- surface decomposition of SiBr3I* to SiBr3* + I* on the Si termination of TaSi2(10-12): rev-vdW-DF2 length of the breaking Si-I bond in the transition state 2.81 Å, ν_imag of the transition state (magnitude, slab frozen) 47 1/cm, net Bader charge of the adsorbate at the transition state -0.36 e, E_ZPE(TS) − E_ZPE(IS) -0.02 eV
- the reaction SiI2OCH(CH2N(CH3)2)(CH3)* → SiIOCH(CH2N(CH3)2)(CH3)* + I* on Ni/Si-terminated NiSi(111): rev-vdW-DF2 length of the breaking Si-I bond in the transition state 3.70 Å, ν_imag of the transition state (magnitude, slab frozen) 19 1/cm, net Bader charge of the adsorbate at the transition state -0.28 e, E_ZPE(TS) − E_ZPE(IS) -0.02 eV
- elementary step SiHI2* → SiHI* + I* over the silicon-terminated (021) facet of C49-phase TiSi2 (axis convention a < c < b): rev-vdW-DF2 (remark: the saddle has no imaginary mode on a rigid slab; the surface itself rearranges) length of the breaking Si-I bond in the transition state 3.54 Å, net Bader charge of the adsorbate at the transition state -0.74 e, E_ZPE(TS) − E_ZPE(IS) 0.00 eV
- SiCl2I* dissociation to SiCl2* + I* over the Ru/Si-terminated CsCl-type RuSi(110) slab: rev-vdW-DF2 (remark: the saddle has no imaginary mode on a rigid slab) length of the breaking Si-I bond in the transition state 3.34 Å, net Bader charge of the adsorbate at the transition state -0.05 e, E_ZPE(TS) − E_ZPE(IS) -0.02 eV
- the reaction SiFI2* → SiFI* + I* on Si-terminated tetragonal MoSi2(112): rev-vdW-DF2 length of the breaking Si-I bond in the transition state 3.08 Å, ν_imag of the transition state (magnitude, slab frozen) 12 1/cm, net Bader charge of the adsorbate at the transition state -0.44 e, E_ZPE(TS) − E_ZPE(IS) -0.01 eV
- SiCl2I* -> SiCl2* + I* on IrSi(011) with Si termination, in the b < a < c setting: rev-vdW-DF2 length of the breaking Si-I bond in the transition state 2.91 Å, ν_imag of the transition state (magnitude, slab frozen) 47 1/cm, net Bader charge of the adsorbate at the transition state 0.04 e, E_ZPE(TS) − E_ZPE(IS) -0.01 eV
- cyclo[C(CH2CH3)(SiI2)CHCHCHCH]* -> cyclo[C(CH2CH3)(SiI)CHCHCHCH]* + I* on Si-terminated CoSi2(111): rev-vdW-DF2 (remark: the saddle has no imaginary mode on a rigid slab) length of the breaking Si-I bond in the transition state 2.79 Å, net Bader charge of the adsorbate at the transition state -0.80 e, E_ZPE(TS) − E_ZPE(IS) 0.00 eV
- the reaction SiI3* → SiI2* + I* on Si-terminated TiSi(210) (axes b < c < a): rev-vdW-DF2 (remark: further bonds break past the saddle) length of the breaking Si-I bond in the transition state 3.28 Å, ν_imag of the transition state (magnitude, slab frozen) 19 1/cm, net Bader charge of the adsorbate at the transition state -0.78 e, E_ZPE(TS) − E_ZPE(IS) 0.00 eV
- SiF2I* -> SiF2* + I* on PtSi(011) with Si termination, in the b < a < c setting: rev-vdW-DF2 length of the breaking Si-I bond in the transition state 2.92 Å, ν_imag of the transition state (magnitude, slab frozen) 95 1/cm, net Bader charge of the adsorbate at the transition state 0.01 e, E_ZPE(TS) − E_ZPE(IS) -0.02 eV